orthorhombic CoLaC2 (space group Amm2, #38) / r2SCAN+rVV10 / DOS within ~0.2 eV of E_F: 0.331 states/eV per atom / average Fermi velocity: 1.944 10⁵ m/s
hexagonal PbZnCa (space group P6_3mc, #186), (11-20) surface, 11.8 Å film / LDA / DOS within ~0.2 eV of E_F: 0.205 states/eV per atom